Calculated properties

barium metatantalate in P-31m, no. 162, point defect W<sub>Ta</sub>; DD-RSH-CAM; triple acceptor level (3-/2-) below E<sub>c</sub>: 0.60 eV
anatase TiO2 in I41/amd, interstitial Si; DD-RSH-CAM (remark: this method failed its lab check on such levels); transition level (3+/4+) below E<sub>c</sub>: 0.27 eV